Simulation summary

Formula  Space group  System  Theory  Result  expt.
Al$_{2}$NP  P3m1, #156  -  optB88-vdW  lowest zone-center optical phonon frequency (negative if imaginary) 153.5 1/cm  -
Ta$_{4}$VC$_{5}$ (tantalum vanadium carbide)  I4/mmm, #139  -  PET-OMAD-S (machine-learned potential)  lowest zone-center optical phonon frequency (negative if imaginary) 79.38 1/cm  -
Pb2ZrTiO6  P4/mmm  -  r2SCAN  lowest zone-center optical phonon frequency (negative if imaginary) -225.6 1/cm  -
HfVN$_{2}$ (hafnium vanadium nitride)  P$\bar{6}$m2, #187  -  PET-OMAD-S (machine-learned potential)  lowest zone-center optical phonon frequency (negative if imaginary) 168.9 1/cm  -
HfVTi2O8  P422  -  MACE-MPA-0 (machine-learned potential)  lowest zone-center optical phonon frequency (negative if imaginary) -157.8 1/cm  -
InGa4AlP6  R3  -  PBEsol  lowest zone-center optical phonon frequency (negative if imaginary) 68.54 1/cm  -
Mn-Co-Ni compound MnCoNi$_{2}$  Pmm2, #25  -  MEAM (force field)  lowest zone-center optical phonon frequency (negative if imaginary) 96.80 1/cm  -
ZrN (zirconium nitride)  P6$_{3}$/mmc, #194  (0001) in-plane biaxial strain of +0.8%  PBEsol  lowest zone-center optical phonon frequency (negative if imaginary) 175.4 1/cm  -
Al3PAsSb  P3m1  -  LDA  lowest zone-center optical phonon frequency (negative if imaginary) 56.15 1/cm  -
orthorhombic tridymite (O$_{2}$Si)  C222$_{1}$, #20  uniaxial strain ∥ [100]: -0.8%  PBE  lowest zone-center optical phonon frequency (negative if imaginary) 40.57 1/cm  -
MgO (magnesium oxide)  Fm$\bar{3}$m, #225  (111) in-plane biaxial strain of -1.6%  PBE  lowest zone-center optical phonon frequency (negative if imaginary) 396.3 1/cm; ε$_{∞}$ (isotropic average) 3.131; zero-frequency electronic refractive index (directional average) 1.769; optical birefringence (extraordinary minus ordinary) 0.010  unstrained MgO (Fm-3m): electronic permittivity = 3.01, refractive index = 1.736 (mean index)
chalcopyrite MgSiN2  I-42d  -  r2SCAN  lowest zone-center optical phonon frequency (negative if imaginary) 304.5 1/cm  -